Computed values

formula & symmetry & system & theory & remark & result \\
\hline
RuVO4 & I41md & double counting: following, bands: r2scan, kelvin: 600 & r2SCAN+DMFT at 600 K, paramagnetic, with an assumed rate for phonons & - & DMFT resistivity at 600 K 469 uOhm cm \\
TaMnCo6 & Fm-3m & double counting: fixed, bands: r2scan, kelvin: 600 & r2SCAN+DMFT at 600 K with a fixed double counting, paramagnetic, with an assumed rate for phonons & - & DMFT resistivity at 600 K 50 uOhm cm; thermopower at 600 K from DMFT 14 μV/K \\
CsFe$_{2}$Te$_{2}$ & Cmmm, #65 & double counting: fixed, bands: r2scan, kelvin: 600 & r2SCAN+DMFT at 600 K with a fixed double counting, paramagnetic, with an assumed rate for phonons & - & DMFT resistivity at 600 K 1421 uOhm cm \\
Ta$_{7}$Fe$_{17}$Ga$_{8}$ & I4mm, #107 & double counting: fixed, bands: r2scan, kelvin: 600 & r2SCAN+DMFT at 600 K with a fixed double counting, paramagnetic, with an assumed rate for phonons & - & DMFT resistivity at 600 K 803 uOhm cm \\
MgCrCo$_{2}$P$_{2}$ & P2$_{1}$/m, #11 & double counting: fixed, bands: r2scan, kelvin: 600 & r2SCAN+DMFT at 600 K with a fixed double counting, paramagnetic, with an assumed rate for phonons & - & DMFT resistivity at 600 K 236 uOhm cm \\
Hf2Fe3Co & P63/mmc & double counting: fixed, bands: r2scan, kelvin: 600 & r2SCAN+DMFT at 600 K with a fixed double counting, paramagnetic, with an assumed rate for phonons & - & DMFT resistivity at 600 K 124 uOhm cm \\
ScMnCo$_{2}$Si$_{2}$ & P2$_{1}$/m, #11 & double counting: fixed, bands: r2scan, kelvin: 600 & r2SCAN+DMFT at 600 K with a fixed double counting, paramagnetic, with an assumed rate for phonons & - & DMFT resistivity at 600 K 232 uOhm cm; thermopower at 600 K from DMFT -18 μV/K \\
Ni$_{13}$O$_{14}$ & R$\bar{3}$, #148 & double counting: following, bands: r2scan, kelvin: 600 & r2SCAN+DMFT at 600 K, paramagnetic, with an assumed rate for phonons & - & DMFT resistivity at 600 K 354 uOhm cm; thermopower at 600 K from DMFT 57 μV/K \\
CoNiB & Fmmm, #69 & double counting: fixed, bands: r2scan, kelvin: 600 & r2SCAN+DMFT at 600 K with a fixed double counting, paramagnetic, with an assumed rate for phonons & with mostly assumed scattering & DMFT resistivity at 600 K 53 uOhm cm \\
Heusler Fe$_{2}$VSi & - & double counting: fixed, bands: r2scan, kelvin: 600 & r2SCAN+DMFT at 600 K with a fixed double counting, paramagnetic, with an assumed rate for phonons & with mostly assumed scattering & DMFT resistivity at 600 K 113 uOhm cm \\
LiFe2Ru6Al3 & Immm & double counting: fixed, bands: r2scan, kelvin: 600 & r2SCAN+DMFT at 600 K with a fixed double counting, paramagnetic, with an assumed rate for phonons & with mostly assumed scattering & DMFT resistivity at 600 K 57 uOhm cm; thermopower at 600 K from DMFT 28 μV/K \\
ScMnCo$_{4}$Al$_{2}$ & I4$_{1}$/amd, #141 & - & r2SCAN+DMFT at 600 K with a fixed double counting, paramagnetic, with an assumed rate for phonons & - & DMFT resistivity at 600 K 247 uOhm cm \\
Fe$_{6}$Si$_{6}$H & P3, #143 & double counting: fixed, bands: r2scan, kelvin: 600 & r2SCAN+DMFT at 600 K with a fixed double counting, paramagnetic, with an assumed rate for phonons & - & DMFT resistivity at 600 K 505 uOhm cm \\
Mn$_{4}$AsTe$_{2}$ & I4/mmm, #139 & double counting: fixed, bands: r2scan, kelvin: 600 & r2SCAN+DMFT at 600 K with a fixed double counting, paramagnetic, with an assumed rate for phonons & - & DMFT resistivity at 600 K 1039 uOhm cm; paramagnetic-state thermoelectric power at 600 K from dynamical mean-field theory -44 μV/K \\
cubic perovskite BaRuO$_{3}$ & - & double counting: following, bands: r2scan, kelvin: 600 & r2SCAN+DMFT at 600 K, paramagnetic, with an assumed rate for phonons & - & DMFT resistivity at 600 K 154 uOhm cm \\
CoPt$_{8}$ & I4/mmm, #139 & double counting: fixed, bands: r2scan, kelvin: 600 & r2SCAN+DMFT at 600 K with a fixed double counting, paramagnetic, with an assumed rate for phonons & with mostly assumed scattering & DMFT resistivity at 600 K 20 uOhm cm; thermopower at 600 K from DMFT -1 μV/K \\
Sr3Ru2O7 & Ccce & - & r2SCAN+DMFT at 600 K, paramagnetic, with an assumed rate for phonons & - & DMFT resistivity at 600 K 323 uOhm cm \\
Dy$_{4}$VMn$_{3}$BeB$_{15}$ & Pm, #6 & double counting: fixed, bands: r2scan, kelvin: 600 & r2SCAN+DMFT at 600 K with a fixed double counting, paramagnetic, with an assumed rate for phonons & - & DMFT resistivity at 600 K 446 uOhm cm \\
MnFeRu$_{2}$Ga$_{2}$ & P$\bar{3}$m1, #164 & double counting: fixed, bands: r2scan, kelvin: 600 & r2SCAN+DMFT at 600 K with a fixed double counting, paramagnetic, with an assumed rate for phonons & - & DMFT resistivity at 600 K 136 uOhm cm; thermopower at 600 K from DMFT -1 μV/K \\
Fe$_{3}$As & Cmcm, #63 & double counting: fixed, bands: r2scan, kelvin: 600 & r2SCAN+DMFT at 600 K with a fixed double counting, paramagnetic, with an assumed rate for phonons & - & DMFT resistivity at 600 K 151 uOhm cm; paramagnetic-state thermoelectric power at 600 K from dynamical mean-field theory -6 μV/K \\
HfMnB$_{4}$ & Cmmm, #65 & - & r2SCAN+DMFT at 600 K with a fixed double counting, paramagnetic, with an assumed rate for phonons & with mostly assumed scattering & DMFT resistivity at 600 K 53 uOhm cm; paramagnetic-state thermoelectric power at 600 K from dynamical mean-field theory -23 μV/K \\
FeZn$_{3}$ & P6$_{3}$/mmc, #194 & double counting: fixed, bands: r2scan, kelvin: 600 & r2SCAN+DMFT at 600 K with a fixed double counting, paramagnetic, with an assumed rate for phonons & - & DMFT resistivity at 600 K 116 uOhm cm \\
MnFeCoAl$_{2}$B$_{2}$ & P2/m, #10 & double counting: fixed, bands: r2scan, kelvin: 600 & r2SCAN+DMFT at 600 K with a fixed double counting, paramagnetic, with an assumed rate for phonons & - & DMFT resistivity at 600 K 181 uOhm cm \\
Mn$_{4}$Fe$_{3}$Ga$_{2}$ & P$\bar{1}$, #2 & - & r2SCAN+DMFT at 600 K with a fixed double counting, paramagnetic, with an assumed rate for phonons & - & DMFT resistivity at 600 K 150 uOhm cm; paramagnetic-state thermoelectric power at 600 K from dynamical mean-field theory 0.0 μV/K \\